First-principles data

Q: What does PET-OMat-S (machine-learned potential) give for lead silicide (Pb3Si5) [No. 25] (-2% biaxial strain parallel to (001)) (remark: doubtful: it relaxed to a cell whose proportions differ from the given one's by over 8%)?
A: The volume is 27.3 Å³ per atom.

Q: What does DFT-PBEsol give for sodium zinc tin oxide (Na2ZnSnO4) [No. 12]?
A: The volume is 11.5 Å³ per atom.

Task: estimate the PET-MAD-S 1.6 (machine-learned potential) result for Al2Ga2B3As7 [No. 119] ([100] axis strained uniaxially by +1.2%).
Answer: volume 18.8 Å³ per atom

Task: estimate the rev-vdW-DF2 result for Ge2SbGaTe5 [No. 156] (ordering with P3m1 symmetry, 20% of pairs unlike).
Answer: volume 28.4 Å³ per atom